Computed values

r2SCAN meta-GGA gives an O atom (bonded to 1 Ga and 3 Zn at 1.88 to 2.11 Å) in amorphous In-Ga-Zn oxide (In:Ga:Zn = 2:3:1) (defect-free, quenched sample 1) (remark: such values missed their lab check; a learned potential made the glass) a quadrupole coupling C_Q of ¹⁷O of -2.12 MHz and a field-gradient asymmetry η of 0.82.

r2SCAN meta-GGA predicts that an O atom (bonded to 1 In and 3 Zn; 3.33 Å from the defect) at an O vacancy holding two H (charge +2; as one H on metal and a hydroxyl; the missing O was bonded to 2 In and 2 Zn; nearest metals Zn at 1.9 Å, In at 2.0 Å, In at 2.3 Å, Zn at 3.0 Å and Zn at 3.5 Å) in amorphous indium-zinc oxide (1:2 In:Zn) (remark: such values missed their lab check; a learned potential made the glass) has a quadrupole coupling C_Q of ¹⁷O of 1.81 MHz and a field-gradient asymmetry η of 0.09.

LAK on r2SCAN geometries gives an O atom (bonded to 1 Ga and 2 Zn at 1.80 to 1.96 Å) in a-InGaZnO (In:Ga:Zn = 1:3:6) (melt-quench model no. 3, without defects) (remark: such values missed their lab check; a learned potential made the glass) a quadrupole coupling C_Q of ¹⁷O of 3.80 MHz.

LAK on r2SCAN geometries gives an O atom (bonded to 2 In and 2 Zn; 3.23 Å from the defect) at an O vacancy (charge 0; the missing O was bonded to 1 In and 2 Ga; nearest metals Ga at 1.6 Å, In at 1.7 Å, Ga at 2.5 Å, Zn at 3.0 Å and Ga at 3.5 Å) in low-density non-crystalline InGaZnO4 (mass density 5.53 g/cm³) (remark: such values missed their lab check; a learned potential made the glass) a quadrupole coupling C_Q of ¹⁷O of -3.78 MHz.

r2SCAN meta-GGA gives an O atom (bonded to 4 Zn; 3.00 Å from the defect) at an O vacancy (charge 0; the missing O was bonded to 4 Zn; nearest metals Zn at 1.5 Å, Zn at 1.7 Å, Zn at 2.0 Å, Zn at 2.1 Å and Zn at 2.8 Å) in amorphous gallium-zinc oxide (1:5 Ga:Zn) (remark: such values missed their lab check; a learned potential made the glass) a quadrupole coupling C_Q of ¹⁷O of 2.37 MHz and a field-gradient asymmetry η of 0.17.

HSE06 on r2SCAN geometries gives an O atom (bonded to 3 In; 3.86 Å from the defect) at an O vacancy (charge 0; the missing O was bonded to 3 In; nearest metals In at 1.9 Å, In at 2.4 Å, In at 3.1 Å, In at 3.7 Å and In at 3.8 Å) in amorphous form of In2O3 (remark: such values missed their lab check; a learned potential made the glass; the structure isn't a minimum in HSE06; it may ionize in a larger cell; includes a lasting rearrangement of the glass) a quadrupole coupling C_Q of ¹⁷O of 4.00 MHz.

LAK on r2SCAN geometries predicts that an O atom (bonded to 3 Ga; 3.63 Å from the defect) at interstitial H (charge -1; as H on metal; nearest metals Zn at 1.7 Å, Zn at 1.8 Å, Ga at 2.5 Å, Zn at 3.1 Å and Ga at 3.3 Å) in amorphous Ga-Zn oxide (Ga:Zn = 1:1) (remark: such values missed their lab check; a learned potential made the glass; usually not the lowest form at this charge) has a quadrupole coupling C_Q of ¹⁷O of 4.95 MHz.

HSE06 on r2SCAN geometries predicts that an O atom (bonded to 2 In and 1 Zn; 3.61 Å from the defect) at interstitial H (charge -1; as H on metal; nearest metals In at 1.8 Å, Ga at 2.2 Å, Ga at 2.7 Å, Zn at 3.1 Å and In at 3.1 Å) in a-InGaZnO (In:Ga:Zn = 1:2:1) (remark: such values missed their lab check; a learned potential made the glass; usually not the lowest form at this charge) has a quadrupole coupling C_Q of ¹⁷O of 5.91 MHz.

LAK on r2SCAN geometries predicts that an O atom (bonded to 1 In, 1 Ga and 2 Zn; 2.99 Å from the defect) at an O vacancy holding one H (charge -1; as H on metal; the missing O was bonded to 2 In and 1 Zn; nearest metals In at 1.6 Å, In at 2.1 Å, In at 2.2 Å, Zn at 2.6 Å and Zn at 3.1 Å) in a-InGaZnO (In:Ga:Zn = 3:1:1) (remark: such values missed their lab check; a learned potential made the glass; it may ionize in a larger cell; metals trap two of the electrons, and in HSE06 such forms are almost never as stable as charge +1) has a quadrupole coupling C_Q of ¹⁷O of 1.52 MHz.

HSE06 on r2SCAN geometries predicts that an O atom (bonded to 2 In and 2 Zn; 3.62 Å from the defect) at an O vacancy holding two H (charge +2; as one H on metal and a hydroxyl; the missing O was bonded to 3 In and 1 Zn; nearest metals Zn at 1.9 Å, In at 2.0 Å, In at 2.3 Å, In at 2.9 Å and Zn at 3.7 Å) in a-InGaZnO (In:Ga:Zn = 1:1:2) (remark: such values missed their lab check; a learned potential made the glass) has a quadrupole coupling C_Q of ¹⁷O of 2.47 MHz.

HSE06 on r2SCAN geometries predicts that an O atom (bonded to 2 In and 2 Zn; 3.49 Å from the defect) at an O vacancy holding one H (charge +1; as H on metal; the missing O was bonded to 4 In; nearest metals In at 2.0 Å, In at 2.1 Å, In at 2.2 Å, In at 2.8 Å and In at 3.7 Å) in a-InGaZnO (In:Ga:Zn = 4:1:1) (remark: such values missed their lab check; a learned potential made the glass) has a quadrupole coupling C_Q of ¹⁷O of -3.32 MHz.

r2SCAN meta-GGA predicts that an O atom (bonded to 3 In and 1 Zn; 3.43 Å from the defect) at interstitial H (charge -1; as H on metal; nearest metals In at 1.9 Å, In at 2.0 Å, Zn at 3.1 Å, Zn at 3.3 Å and Zn at 3.5 Å) in a-InGaZnO (In:Ga:Zn = 2:1:2) (remark: such values missed their lab check; a learned potential made the glass; usually not the lowest form at this charge; includes a lasting rearrangement of the glass) has a quadrupole coupling C_Q of ¹⁷O of -2.60 MHz and a field-gradient asymmetry η of 0.68.

HSE06 on r2SCAN geometries gives an O atom (bonded to 3 Ga; 3.59 Å from the defect) at an O vacancy holding one H (charge +1; as H on metal; the missing O was bonded to 3 Ga; nearest metals Ga at 1.8 Å, Ga at 2.0 Å, Ga at 2.0 Å, Zn at 3.2 Å and Ga at 3.4 Å) in amorphous gallium-zinc oxide (5:1 Ga:Zn) (remark: such values missed their lab check; a learned potential made the glass; includes a lasting rearrangement of the glass) a quadrupole coupling C_Q of ¹⁷O of -3.92 MHz.

r2SCAN meta-GGA gives an O atom (bonded to 1 In and 2 Ga; to 2 In and 1 Ga without the defect; 2.06 Å from the defect) at an O vacancy (charge 0; the missing O was bonded to 2 In and 2 Ga; nearest metals Ga at 1.8 Å, In at 1.8 Å, Ga at 2.2 Å, In at 2.8 Å and Ga at 3.5 Å) in amorphous indium-gallium oxide (1:2 In:Ga) (remark: such values missed their lab check; a learned potential made the glass; includes a lasting rearrangement of the glass) a quadrupole coupling C_Q of ¹⁷O of 4.53 MHz and a field-gradient asymmetry η of 0.34.

r2SCAN meta-GGA predicts that an O atom (bonded to 3 Ga; 3.18 Å from the defect) at interstitial H (charge -1; as H on metal; nearest metals Ga at 1.5 Å, Ga at 3.0 Å, Ga at 3.1 Å, Ga at 3.1 Å and Ga at 3.2 Å) in amorphous form of Ga2O3 (remark: such values missed their lab check; a learned potential made the glass; usually not the lowest form at this charge) has a quadrupole coupling C_Q of ¹⁷O of 4.59 MHz and a field-gradient asymmetry η of 0.69.

r2SCAN meta-GGA predicts that an O atom (bonded to 2 In, 1 Ga and 1 Zn at 1.95 to 2.19 Å) in a-InGaZnO (In:Ga:Zn = 3:2:1) (melt-quench model no. 2, without defects) (remark: such values missed their lab check; a learned potential made the glass) has a quadrupole coupling C_Q of ¹⁷O of 1.81 MHz and a field-gradient asymmetry η of 0.63.

r2SCAN meta-GGA predicts that an O atom (bonded to 3 In; 3.11 Å from the defect) at an O vacancy holding one H (charge +1; as H on metal; the missing O was bonded to 3 In; nearest metals In at 2.1 Å, In at 2.3 Å, In at 2.5 Å, In at 3.1 Å and In at 3.2 Å) in amorphous indium-zinc oxide (5:1 In:Zn) (remark: such values missed their lab check; a learned potential made the glass) has a quadrupole coupling C_Q of ¹⁷O of 8.06 MHz and a field-gradient asymmetry η of 0.31.

HSE06 on r2SCAN geometries predicts that an O atom (bonded to 1 In, 1 Ga and 1 Zn; 2.02 Å from the defect) at an O vacancy (charge +2; the missing O was bonded to 1 In, 1 Ga and 2 Zn; nearest metals Zn at 2.0 Å, Zn at 2.3 Å, In at 2.6 Å, Ga at 2.6 Å and In at 3.3 Å) in amorphous In-Ga-Zn oxide (In:Ga:Zn = 3:1:2) (remark: such values missed their lab check; a learned potential made the glass) has a quadrupole coupling C_Q of ¹⁷O of 5.46 MHz.

HSE06 on r2SCAN geometries predicts that an O atom (bonded to 4 In; 2.94 Å from the defect) at an O vacancy (charge 0; the missing O was bonded to 4 In; nearest metals In at 1.9 Å, In at 2.1 Å, In at 2.3 Å, In at 2.3 Å and In at 3.4 Å) in amorphous In-Ga-Zn oxide (In:Ga:Zn = 10:1:1) (remark: such values missed their lab check; a learned potential made the glass) has a quadrupole coupling C_Q of ¹⁷O of 2.60 MHz.

HSE06 on r2SCAN geometries predicts that an O atom (bonded to 3 Ga; 3.21 Å from the defect) at interstitial H (charge -1; as H on metal; nearest metals Ga at 1.6 Å, Ga at 2.2 Å, Ga at 3.2 Å, Ga at 3.3 Å and In at 3.4 Å) in a-InGaZnO (In:Ga:Zn = 1:4:1) (remark: such values missed their lab check; a learned potential made the glass; usually not the lowest form at this charge; includes a lasting rearrangement of the glass) has a quadrupole coupling C_Q of ¹⁷O of 5.57 MHz.

r2SCAN with semicore states gives an O atom (bonded to 2 Ga and 2 Zn at 1.90 to 2.16 Å) in amorphous gallium-zinc oxide (2:1 Ga:Zn) (melt-quench model no. 1, without defects) (remark: such values missed their lab check; a learned potential made the glass) a quadrupole coupling C_Q of ¹⁷O of 4.19 MHz.

r2SCAN meta-GGA gives an O atom (bonded to 2 Ga and 1 Zn at 1.83 to 2.00 Å) in a-InGaZnO (In:Ga:Zn = 1:3:2) (melt-quench model no. 2, without defects) (remark: such values missed their lab check; a learned potential made the glass) a quadrupole coupling C_Q of ¹⁷O of 5.35 MHz and a field-gradient asymmetry η of 0.42.

HSE06 on r2SCAN geometries gives an O atom (bonded to 1 In and 3 Zn; 3.93 Å from the defect) at an O vacancy (charge +2; the missing O was bonded to 4 In; nearest metals In at 2.2 Å, In at 2.4 Å, In at 2.4 Å, In at 2.4 Å and Zn at 3.6 Å) in a-InGaZnO (In:Ga:Zn = 5:1:3) (remark: such values missed their lab check; a learned potential made the glass; the sign means little, as η is near 1) a quadrupole coupling C_Q of ¹⁷O of 2.16 MHz.

r2SCAN meta-GGA gives an O atom (bonded to 3 In and 2 Zn; to 2 In and 2 Zn without the defect; 3.73 Å from the defect) at an O vacancy (charge 0; the missing O was bonded to 4 In; nearest metals In at 1.9 Å, In at 2.1 Å, In at 2.2 Å, In at 2.4 Å and Zn at 3.5 Å) in amorphous indium-zinc oxide (1:1 In:Zn) (remark: such values missed their lab check; a learned potential made the glass; it may ionize in a larger cell) a quadrupole coupling C_Q of ¹⁷O of -2.22 MHz and a field-gradient asymmetry η of 0.78.